DFT results

## BaAl2(P2O7)2 in No. 2
DFT (r2SCAN) results
C24: 8.4 GPa
C25: -0.8 GPa
C26: -19.4 GPa
C34: 3.8 GPa
C35: -4.4 GPa
C36: -10.9 GPa

## Ca2Zn3Ge in No. 26
DFT (r2SCAN) results
bulk modulus: 56 GPa

## Rb2TcF7 in No. 59
hybrid DFT (HSE06) results
calculated lowest direct bandgap: 3.93 eV

## YMnCo in Imma
DFT (r2SCAN) results
formation enthalpy: -0.08 eV atom⁻¹

## K3AuO2 in P42/mnm
r2SCAN shifted to the HSE06 gap results
direct optical absorption onset E_onset at 1 μm⁻¹: 3.65 eV
calculated absorption onset relative to the band gap: 0.09 eV
direct optical absorption onset E_onset at 10 μm⁻¹: 3.82 eV
coefficient of direct absorption for 589 nm light: 0.00 per μm
ideal solar cell efficiency η (thickness L = 0.5 μm, direct absorption): 0.7 %

## YPtAl3 in No. 11
DFT (r2SCAN) results
ε″ (interband, 3 eV): 13
ε″ (interband, 5 eV): 7.7

## Ni19Ge12 in C2
DFT (r2SCAN) results
Ni 3d projected DOS at the Fermi level (states/eV per Ni atom): 0.65
Ge 4s projected DOS at the Fermi level (states/eV per Ge atom): 0.043
Ge 4p projected DOS at the Fermi level (states/eV per Ge atom): 0.34

## ZrWMoO8 in P3m1
r2SCAN+rVV10 results
valence-band separation Ev1 − Ev2: 0.00 eV

## Sc4C2SbTe in No. 187
DFT (r2SCAN) results
shortest Sc–C distance: 2.33 Å
shortest Sc–Te distance: 2.97 Å
shortest Sc–Sb distance: 3.06 Å

## Y5Ni3 in P63/mcm
DFT (r2SCAN) results
mean atoms-in-molecules (AIM) basin volume for Y: 18.9 Å3
mean atoms-in-molecules (AIM) basin volume for Ni: 28.1 Å3

## CaMn2C2 in No. 70
DFT (r2SCAN) results
EFG tensor eigenvalue Vzz for Ca: -1.94 ×10²¹ V/m²
Ca quadrupolar asymmetry parameter ηQ: 0.58
magnitude of CQ(Ca): 1.91 MHz
position of the highest-frequency peak in the calcium NQR spectrum: 0.395 MHz
EFG tensor eigenvalue Vzz for Mn: 4.42 ×10²¹ V/m²
Mn quadrupolar asymmetry parameter ηQ: 0.39

## Sc3MgPd12 in P4/mmm
DFT (r2SCAN) results
shortest Mg–Pd distance: 2.79 Å
nearest-neighbour spacing d(Pd–Pd): 2.79 Å
shortest Sc–Pd distance: 2.79 Å